1. ZnO, Ag(Zn)-Sn(Zn) pair, charge +2, spin 1/2, about C1 symmetry, nucleus: Zn with 4 O at 1.96 to 1.98 Å, 3.44 Å from the atom with the most spin: r2SCAN on HSE06 geometries eQV_zz/h (⁶⁷Zn) 2.53 MHz, Voronoi spin population of the atom 0.007 electrons